Computed values

1. monoclinic Al2Pt7Ca3 [C2/m], neutral Pt-site vacancy (7-fold site), 36-atom cell, chemical potentials of the pure elements: r2SCAN meta-GGA defect formation energy 2.40 eV
2. trigonal GaInAsSb (11-20) surface [P3m1], 8.6 Å slab: DFT (PBEsol) electron affinity 3.89 eV
3. trigonal Ni2Pd (10-10) surface [P-3m1], 6.7 Å slab: vdW-DF2 work function 5.28 eV
4. orthorhombic Al8Cu3Ag2 [Cmmm], neutral Al-site vacancy (11-fold site), calculated in a cell of 26 atoms: HISS density of states within about 0.4 eV of the Fermi level 0.218 states/eV per atom